IrPd₃Al₄ (R3, #146), neutral Al vacancy (next to 6 Al, 1 Ir and 6 Pd), 32-atom host supercell / r²SCAN / average outward displacement of the defect's nearest neighbors: -0.025 angstrom / displacement d_max of the most displaced host atom: 0.063 angstrom